Computed values

Compound	Symmetry	System	Method	Remark	Result
wurtzite aluminum nitride	-	nickel atom occupying an aluminum lattice site, charge -1, spin 1, about Cs symmetry, nucleus: Al with 4 N at 1.89 to 1.90 Å, 4.95 Å from the atom with the most spin	DD-PBE0 on HSE06 geometries	-	quadrupole coupling constant C<sub>Q</sub>(²⁷Al) 0.75 MHz; net unpaired spin inside the atomic Voronoi polyhedron 0.002 electrons
a free-standing (011) film of 8 cation layers cut from polar orthorhombic (Pca21) ZrO2	-	polar axis c, with 1 × (3 O replaced by 2 N) on each face per 38 Å² cell	HSE06 on r2SCAN+rVV10 geometries	not checked against measurements; the bare film is only metastable	ionisation potential shift relative to the clean slab (measured from the bulk valence band maximum, averaged over the two faces) 0.46 eV
anatase TiO2	I41/amd	N on O's site, net spin 1 μB at charge +2 and 0 μB at charge +1, in a metastable form at charge +1	DFT-r2SCAN	one charge is never the lowest (negative U); it has rearranged away from the named sites; a lower electronic state was found; such values missed their lab check	structural relaxation energy of the q = +2 state from the atomic positions of the q = +1 state 1.20 eV; structural relaxation energy of the q = +1 state from the atomic positions of the q = +2 state 1.04 eV
wurtzite zinc oxide	P6<sub>3</sub>mc	sodium atom occupying a zinc lattice site complexed with a gallium atom occupying a zinc lattice site, charge 0, C1 symmetry, local vibrational mode: the 3rd highest of 3 found about its light atoms, mostly of atoms other than the defect's Na	DFT-r2SCAN	its lab check passed, but had no case like this; the defect has a further local mode, which wasn't calculated; may lie within the host's longitudinal optical band	ω<sub>harm</sub> 596 1/cm
zinc-blende GaAs	F-43m	O on As's site next to Si on Ga's site, charge 0, Cs symmetry, local vibrational mode: the 3rd highest of 4	RPBE at r2SCAN's lattice	-	harmonic vibrational frequency (64-site supercell, single k-point) 361 1/cm
La-substituted wurtzite Zn<sub>0.67</sub>Mg<sub>0.33</sub>O (cation-site fraction 8.33%) with compensating cation vacancies (cation-site fraction 4.17%)	-	cell relaxed to zero stress, single Zn<sub>26</sub>Mg<sub>16</sub>La<sub>4</sub>O<sub>48</sub> SQS, all units switched together via the layered hexagonal phase	DFT-r2SCAN	not checked against measurements; includes an atom's hop to another site	half the switched polarization along c 80.7 μC/cm²
Mo(CO)6 adsorbed on Si-terminated tetragonal MoSi2(112) precovered with 4.8 CH3 per nm²	-	1.65 nm² cell	RPBE//rev-vdW-DF2	the same calculation in rev-vdW-DF2 missed its lab check on clean surfaces	adsorption energy E<sub>ads</sub> (negative = bound) 0.22 eV
the reaction 1/2 [RhCl(PF3)2]2(g) + 1/6 B2H6(g) → Rh(s) + 1/3 BCl3(g) + 2 PF3(g) + 1/2 H2(g)	-	-	ωB97M-V with measured sublimation enthalpies	this method missed its lab check	change in enthalpy on reaction, ΔH, at 298 K 0.16 eV
non-crystalline In-Ga oxide of metal composition In:Ga = 3:1	-	O atom (bonded to 2 In and 1 Ga; 2.57 Å from the defect) (the lower in coupling of 2 such) at interstitial H (charge +1; as a hydroxyl; nearest metals In at 2.7 Å, In at 2.7 Å, In at 2.8 Å, Ga at 3.1 Å and In at 3.5 Å)	DFT-r2SCAN	such values missed their lab check; a learned potential made the glass	electric quadrupole coupling constant C_Q of the O-17 nucleus 3.88 MHz; EFG asymmetry parameter η 0.08
β-Si<sub>3</sub>N<sub>4</sub>(0001) terminated with 6.0 NH<sub>2</sub> and 6.0 NH groups per nm²	-	reaction N-WF3(NH2)2* + NH3 → N-WF2(NH2)3* + HF (co-reactant's ligand exchange; following N-H* + WF6 → N-WF5* + HF and then N-WF5* + NH3 → N-WF4(NH2)* + HF and then N-WF4(NH2)* + NH3 → N-WF3(NH2)2* + HF; the grafted W is bonded to one N of the surface; one surface proton has also moved), simulation cell of area 1.50 nm²	r2SCAN+rVV10	this method missed its lab check on barriers; a higher saddle may lie on the way	energy of the activated complex with the isolated reactants taken as zero 0.45 eV; reverse energy barrier starting from an intermediate 0.58 eV
sinoite (disilicon dinitride oxide)	-	nitrogen antisite on the oxygen site complexed with a nitrogen antisite on the oxygen site, charge +1, spin 1/2, about Cs symmetry, nucleus: N with 3 Si at 1.70 to 1.73 Å, 2.75 Å from the atom with the most spin, mean of 2 alike	DD-PBE0 on HSE06 geometries	-	isotropic part of the nitrogen-14 hyperfine tensor 2.62 MHz; nitrogen-14 anisotropic hyperfine parameter (A∥ − a)/2 0.89 MHz; quadrupolar coupling constant C<sub>Q</sub> for nitrogen-14 -2.35 MHz; net unpaired spin inside the atomic Voronoi polyhedron 0.013 electrons
SiF<sub>2</sub>(OH)(CH<sub>3</sub>) + NH<sub>2</sub>OH reaction yielding CH<sub>4</sub> + SiF<sub>2</sub>(OH)(ONH<sub>2</sub>) in water	-	undissociated species, c = 1 mol/L, pure H2O as implicit solvent only	PBE0-D3(BJ)/SMD//B3LYP-D4	checked against only a few measurements	ΔG at 25 °C -62.2 kJ mol⁻¹